Compound	Symmetry	Case	Theory	Surface energy [J/m²]
SeTeY2(11-20) surface	P63/mmc	10.2 Å film	PET-MAD-S 1.6 (machine-learned potential)	0.87